Computed values

polar o-HfO2 with 6.25% of the cations replaced by Lu and 1.56% of the O sites left vacant as compensation, ε_xx = ε_yy = +2% referred to the polar phase's (111) plane, this phase's own lowest-energy orientation, one SQS realization, Hf30Lu2O63 by HSE06 on r²SCAN+rVV10 geometries (remark: not checked against measurements) => energy difference from the polar Pca2_1 film, E − E_film(Pca2_1) 0.1 meV per formula unit
Ti5Si3 [P63/mcm], Ga on Si's site, rich limits set by the pure elements or spontaneous vacancies, ignoring other compounds by optB86b-vdW on r²SCAN geometries (remark: not checked against measurements) => heat of solution of bulk gallium at the Ti-rich limit -1.20 eV, heat of solution of bulk gallium at the Si-rich limit 0.87 eV
clean GaN(10-10) surface, ordered monolayer of the phosphonic acid C12H11O3P (R-PO(OH)2 → RPO3H* + H*, R = biphenyl-4-yl, H* on a surface anion) by optB88-vdW on rev-vdW-DF2 geometries (remark: this kind of calculation missed its lab check; at one density or more, protons moved, so the layer isn't quite the equation's product) => energetically most favorable coverage on a per-molecule basis (out of 2.43, 3.04 and 4.06) 3.04 molecules/nm²
H/Ge(001)-(2×1), H-covered everywhere but the reaction site, reaction C2H5* → H* + C2H4(g) (β-hydride elimination; the group's β H atom goes to the Ge atom that bore the alkyl) at the two atoms of one dimer (Ge-C2H5 and Ge-H), surface cell area 2.56 nm² by HSE06-D3(BJ)//r²SCAN+rVV10 (remark: not checked against measurements; other bonds change too) => reaction energy with products at infinite separation 2.86 eV, reaction energy ΔE before by-product desorption, products adsorbed 2.63 eV, energy needed to release the adsorbed product into the gas phase 0.23 eV
amorphous InGaO_x (In/Ga = 2/1), H atom (of a hydroxyl; nearest O at 0.971 and 2.02 Å; its O has In at 2.16 Å (which has 5 O), In at 2.21 Å (6 O)) at interstitial H (charge -1; as a hydroxyl; nearest metals In at 2.8 Å, In at 2.9 Å, Ga at 2.9 Å, In at 3.0 Å and In at 3.1 Å) by r²SCAN (remark: such values missed their lab check, which had only other elements; a learned potential made the glass; metals trap two of the electrons, and in HSE06 such forms are almost never as stable as charge +1; includes a lasting rearrangement of the glass) => NQCC C_Q for ²H 0.276 MHz, quadrupole asymmetry parameter η 0.04
Sb_6 cluster supported on a MoSe2 monolayer, adsorbed without reacting with the surface by HSE06+D3(BJ)//r²SCAN+rVV10 (remark: the same calculation in r2SCAN+rVV10 missed its lab check; the flat form isn't level) => total energy difference, heaped or upright configuration minus flat-lying configuration -1.81 eV
zinc-blende indium phosphide, Si incorporated on the In sublattice complexed with a P monovacancy, charge 0, Cs symmetry, local vibrational mode: the 5th highest of 6, in a phonon gap by r²SCAN (remark: its lab check passed, but had no case like this) => harmonic frequency 193 cm-1, harmonic vibrational frequency with silicon-30 substituted for the defect's silicon-28 atom 191 cm-1
alpha-Al2O3 [R-3c], N on O's site next to Si on Al's site, in its lowest form at each charge by r²SCAN (remark: not checked against measurements) => algebraically smallest eigenvalue of P_ij, the elastic dipole tensor, in the 0 charge state (positive if the crystal expands) -2.5 eV, P_2 (q = 0), elastic dipole tensor eigenvalue with P_1 ≤ P_2 ≤ P_3 (positive for expansion) -1.5 eV, largest principal value of the elastic dipole tensor in charge state 0 (positive for lattice expansion) -0.1 eV
F/Si(111), coverage 10.4 F nm⁻², adsorbed on the clean 2×2 adatom/rest-atom reconstruction, surface unit cell of 1.53 nm² by r²SCAN+rVV10 (remark: a rebuilt layer, which a real surface needn't reach) => number of broken back bonds per cell 10
cubic yttrium oxide, Al incorporated on the Y sublattice, charge +1, spin 1/2, on the Y site with 6 O at a mean 2.28 Å, about C1 symmetry, nucleus: O with 1 Al at 1.87 Å and 3 Y at 2.39 to 2.57 Å, 2.77 Å from the atom with the most spin by HSE => ¹⁷O isotropic hyperfine coupling constant -9.94 MHz, anisotropic part b of the ¹⁷O hyperfine interaction (A∥ = a_iso + 2b) -14.2 MHz, quadrupolar coupling constant χ of oxygen-17 -2.40 MHz, η 0.56, ∫(ρ↑ − ρ↓) dV over the atom's Voronoi cell 0.083 electrons, l = 0 projected spin population in the atom's PAW sphere 0.002 electrons
amorphous In-Ga-Zn oxide (In:Ga:Zn = 2:1:2), O atom (bonded to 2 In and 2 Zn; 3.74 Å from the defect) at interstitial H (charge -1; as a hydroxyl; nearest metals Zn at 2.5 Å, In at 2.7 Å, In at 2.8 Å, In at 3.0 Å and Zn at 3.1 Å) by HSE06 on r²SCAN geometries (remark: such values missed their lab check; a learned potential made the glass; metals trap two of the electrons, and in HSE06 such forms are almost never as stable as charge +1; includes a lasting rearrangement of the glass) => C_Q (e²qQ/h) of ¹⁷O 2.83 MHz
HfSiO4 [I41/amd], Sn on Hf's site, net spin 0 μB at charge 0 and 1 μB at charge -1 by HSE (remark: one charge is never the lowest (negative U)) => total mass-weighted distortion ΔQ (0/-1) 2.02 amu^½ Å, peak atomic displacement for the 0/-1 charge-state pair 0.12 Å
amorphous In-Ga-Zn oxide (In:Ga:Zn = 1:3:6), 12 O atoms (those within 4 Å of the defect) at an O vacancy holding one H (charge +1; as H on metal; the missing O was bonded to 4 Zn; nearest metals Zn at 1.8 Å, Zn at 2.1 Å, Zn at 2.7 Å, Zn at 2.8 Å and Ga at 3.5 Å) by r²SCAN (remark: not checked against measurements; a learned potential made the glass; without the cell's charged background, about 0.2 eV higher per unit of positive charge) => mean initial-state ΔE_B(O 1s) relative to the same atoms with no defect 0.15 eV
first intermediate in the aqueous cleavage of the Si-N bond of Si(NH2)F2-N(SiH3)2 (a cluster model of silicon nitride) by two HF, 3 further explicit waters, etchant at 1 mol/L, its parts already together, associative path; at this point: adduct by ωB97M-V/SMD//B3LYP-D4 => Wiberg bond index of the Si–N bond to the leaving group 0.78, central Si atomic charge (IAO) 1.95 e, IAO charge on the leaving N -1.32 e
bare θ-TaN(0001), ending in Ta, etch step CH3F(g) → CH3 (on 3 Ta) + F (on 3 Ta) (CH3F breaking its C-F bond), 0.89 nm² cell by r²SCAN+rVV10 (remark: a structure isn't fully relaxed; the surface is metastable, as it has a lower form) => interatomic F-C distance in the activated complex (bond cleaved by the reaction) 1.71 Å, ν_imag of the transition state (lower bound) 508 cm-1
single Cl atom interacting with a perfect free-standing graphene monolayer, permeation TS by RPBE-D3(0) on r²SCAN+rVV10 geometries (remark: bonds of the sheet break open) => total magnetic moment 1 Bohr magnetons
HfF4(100), ligand transfer F* + SnCl4 → Cl* + SnFCl3, which hands Cl to a top Hf atom (originally bonded to 6 F), 1.52 nm² cell by transition-state theory on RPBE//r²SCAN+rVV10 (remark: r2SCAN+rVV10 missed its lab check on barriers; a higher saddle may lie on the way) => log10 r (r in s⁻¹ per free site) from the gas phase at 1 Torr, 150 °C -13.6, log10 r (r in s⁻¹ per free site) from the gas phase at 1 Torr, 250 °C -11.0, log10 r (r in s⁻¹ per free site) from the gas phase at 1 Torr, 350 °C -9.2
m-HfO2(-111) (clean), reaction Zr(NMe2)4 → Zr(NMe2)3* + NMe2* (dissociative adsorption), surface cell area 1.31 nm² by RPBE//r²SCAN+rVV10 (remark: not checked against measurements; other bonds change too) => reaction energy relative to the separated reactants 0.78 eV
model 3 of the (Si2O)≡Si• dangling bond near the Si(001)/SiO2 interface, 0.7 Å into the Si from interface 2, total charge 0, reaction: Si-H + HF → Si-F + H2 by r²SCAN+rVV10 + transition-state theory with a kT/h prefactor (remark: one path at one site in one model; an end point may not be fully relaxed; not checked against measurements) => log10(k_f/s⁻¹) with zero-point energy correction at 125 °C -1.0, log10(k_f/s⁻¹) with zero-point energy correction at 400 °C 4.9
molybdenum (Mo) [Im-3m, cubic], Ru_Mo + O_i defect complex, 108-atom host supercell by RPBE on rescaled r²SCAN geometries (remark: not checked against measurements; the interaction reaches far, so further shells and periodic images may matter) => maximum binding energy among the configurations examined (attraction positive) 0.228 eV
low-density amorphous InGaZnO4 (5.24 g/cm³), O atom (neighbours Ga at 1.85 Å (which has 4 O), Ga at 1.86 Å (4 O), In at 2.14 Å (5 O)), sample 7, generated by quenching, no defect introduced, smeared by 1 eV, energy axis anchored to the peak position measured for ZnO by LAK with a full core hole on r²SCAN geometries (remark: not checked against measurements; a learned potential made the glass) => O K-edge absorption intensity at the top of peak 1 of 3 (as a cross section) 1.01 Mb, O K-edge XANES peak height (absolute cross section, 2nd of 3 peaks) 0.72 Mb, absolute height of the 3rd of 3 oxygen K-edge absorption peaks 0.54 Mb
ditantalum nitride (Ta2N) [P-31m, trigonal], Ca solute, chemical potentials bounded by the elemental phases or spontaneous vacancy formation, competing compounds not considered by r²SCAN (remark: this method missed its lab check) => equilibrium activation energy Q for diffusion via Ta vacancies in the Ta-rich limit, measured from its lowest-energy site 6.21 eV, N-rich equilibrium activation enthalpy of diffusion via V_Ta, with its most stable site as the zero of energy 4.67 eV
hydrogenated amorphous silicon carbide (SiC:H) with 42% H (modelled as Si40C44H60), reaction Si-C + H2S → Si-SH + H-C of one molecule with one Si-C bond, at one 1.9 Å bond picked for a low transition state, with the attacked Si bonded to 4 C, and the leaving C to 4 Si at angles of 86°, 121° and 122° to the bond by PBE0-D3(BJ) on r²SCAN+rVV10 geometries (remark: the same calculation in r2SCAN+rVV10 missed its lab check on reaction energies; the glass is a bond-switching model) => ΔE_rxn (vs. free molecule + empty glass, negative = favourable) 1.09 eV
AlSb (space group F-43m) doped with Te to 1.1×10²¹ cm⁻³ (6.25% substitution of Sb), neutral dopants in a periodic supercell, lattice constants fixed at the undoped r2SCAN+rVV10 values, without SOC by TASK on r²SCAN geometries (remark: not checked against measurements) => number of free electrons donated by each dopant atom 1
bare rutile SnO2(110), ordered monolayer of the amine C10H6F17N (R-NH2 → RNH2*, R = 1H,1H,2H,2H-perfluorodecyl), 3.11 molecules per nm², 2 per cell by optB88-vdW on rev-vdW-DF2 geometries (remark: this kind of calculation missed its lab check; sensitive to the slab's thickness; such changes were mostly too negative) => vacuum level shift ΔE_vac on coating, excluding band bending -1.38 eV
the reaction Al(CH3)3* → Al(CH3)2* + CH3* on Al/Sc-terminated Al3Sc(111) precovered with 2.5 (MeCp) per nm², 2.03 nm² cell by RPBE//rev-vdW-DF2 (remark: the surface itself rearranges; the layer rearranges into a higher form than its reference, and a lower one may exist; may include a further rebuilding of the surface; it binds differently on the clean surface; the clean surface's cell may differ in width) => ΔE_TS relative to the clean surface (gas-phase reference for both) 1.43 eV
amorphous In-Ga-Zn-O (In:Ga:Zn = 2:1:3), O atom (bonded to 3 In and 1 Zn; 2.69 Å from the defect) at interstitial H (charge -1; as H on metal; nearest metals Zn at 1.7 Å, Zn at 1.7 Å, Zn at 2.5 Å, Zn at 2.7 Å and In at 3.0 Å) by LAK on r²SCAN geometries (remark: such values missed their lab check; a learned potential made the glass; usually not the lowest form at this charge; includes a lasting rearrangement of the glass) => C_Q (e²qQ/h) of ¹⁷O 3.31 MHz
polar Pca2₁ Hf0.5Zr0.5O2 with cation-site fractions of 6.25% Sc and 6.25% P, fully relaxed (zero stress), one Hf14Zr14Sc2P2O64 SQS realization, single ferroelectric domain, Voigt axes 1 ∥ long lattice vector and 3 ∥ P counted from fluorite by HSE (remark: not checked against measurements; uncertain, as one strain is very soft; linear only in small strains; functionals disagree widely) => piezoelectric coefficient d33 3.1 pm/V
cubic gallium arsenide, As antisite on the Ga site complexed with a Ga antisite on the As site, charge -1, spin 1/2, about C3v symmetry, nucleus: As with 4 Ga at 2.45 to 2.46 Å, 3.93 Å from the atom with the most spin, mean of 6 alike by DD-PBE0 on HSE06 geometries (remark: this charge is never the stable one; the isotropic part lacks core polarization) => isotropic part of the ⁷⁵As hyperfine interaction 71.3 MHz, ⁷⁵As anisotropic hyperfine constant b (A∥ = a + 2b) 3.34 MHz
decomposition of SiH3CH3* to CH3* + SiH3* on t-MoSi2(112) with Si termination and a precoverage of 4.0 PF3/nm², 1.24 nm² surface supercell by optB88-vdW//rev-vdW-DF2 (remark: the same calculation in rev-vdW-DF2 missed its lab check on clean surfaces' barriers; the layer has a lower arrangement that the search missed; counts from the reactant's rearranged layer; the top may be too high, as its layer is in a higher form than the reactant's; the search may have missed a lower arrangement of the layer; only an estimate, as no saddle converged) => TS energy vs. gas-phase reactant 1.57 eV
amorphous In-Ga-Zn-O (In:Ga:Zn = 1:1:2), O vacancy holding one H (charge 0; as H on metal; the missing O was bonded to 2 In and 2 Zn; nearest metals In at 2.0 Å, Zn at 2.1 Å, In at 2.2 Å, Zn at 2.2 Å and Zn at 3.5 Å) by r²SCAN (remark: not checked against measurements; a learned potential made the glass; this form is never the stable one in HSE06) => rms EPR linewidth ΔB_rms (whole pattern, In, Ga and H hyperfine structure) 595.4 mT, rms width of the whole ESR spectrum from In, Ga and H hyperfine coupling with the dominant nucleus omitted 27.9 mT, spin-density participation ratio normalised to a cell of about 160 atoms 0.033
SiO2(101) (α-cristobalite, OSiMe3: 2.4 nm⁻², OH: 2.4 nm⁻²), C atom (in COS; bonded to O and S, and to C of the surface) of reacted COS (turned into C2H3OS (with CH3 from the slab, on Si)), coverage = 0.61/nm2 by r²SCAN+rVV10 (remark: one of several forms of this termination; other products may be lower) => C-O bond distance 1.33 Å, C-S bond distance 1.64 Å, adsorbate–surface C–C bond length 1.49 Å, height z (z = 0 at the top heavy atom of the adsorbate-free surface) 0.1 Å